ωB97X-D3(BJ) predicts that the gas-phase insertion TiF4 + SiH2 → Ti(SiH2F)F3 has a bond length r(Ti–F) (reactant 1, reacting bond) of 1.74 Å, a Ti–F Mayer bond order in the first reactant (reacting bond) of 0.98 and a Hirshfeld charge q_Ti in reactant 1 of 0.84 e.
ωB97X-D3(BJ) gives the transition state of the gas-phase silylation TiF4 + Si2Cl6 → Ti(SiCl3)F3 + SiCl3F (singlet path) a Ti···F separation in the bond undergoing cleavage of 2.05 Å, a Mayer bond order for the Ti-F bond being cleaved of 0.33, a breaking Si–Si bond length of 2.60 Å, a Mayer bond order (MBO) of the Si–Si bond being broken of 0.56, a distance between the Ti and Si atoms of the bond being made of 2.81 Å and a Mayer bond order of the forming Ti-Si bond of 0.28.
ωB97X-D3(BJ) gives the product complex of the gas-phase ligand exchange AlF3 + TiCl4 → AlClF2 + TiCl3F (singlet) a separation of the titanium and fluorine atoms between which the reaction forms a bond of 1.98 Å and a Ti–F Mayer BO (bond made in the reaction) of 0.41.
ωB97X-D3(BJ) gives an intermediate in the gas-phase ligand-exchange reaction NbF5 + TiCl4 → NbClF4 + TiCl3F (2S+1 = 1, both reactant-side and product-side bonds present) a separation of the titanium and fluorine atoms between which the reaction forms a bond of 2.09 Å and a Ti–F Mayer BO (bond made in the reaction) of 0.30.
PBE0-D3(BJ) predicts that gaseous TiF(NMe2)3 has a r(Ti-F) between the central atom and the ligand of 1.807 Å, a r(Ti-N) between the central atom and the ligand of 1.881 Å, an IAO atomic charge at the Ti centre of 1.41 e and a q_Bader(Ti), central atom of 2.17 e.
ωB97X-D3(BJ) gives the transition state of the gas-phase protolysis TiF4 + HI → TiF3I + HF (singlet path) a Ti···F separation in the bond undergoing cleavage of 1.95 Å, a Mayer bond order for the Ti-F bond being cleaved of 0.53, a H···I separation in the bond undergoing cleavage of 1.82 Å, a Mayer bond order for the H-I bond being cleaved of 0.57, a distance between the Ti and I atoms of the bond being made of 2.90 Å and a Mayer bond order of the forming Ti-I bond of 0.58.